Sr2Cu6P5 (#139), face: (1 0 7) by DFT-r2SCAN → surface energy of the most stable (107) termination 0.59 J/m^2, electron work function ϕ of the (107) facet in its energetically favoured termination 3.78 eV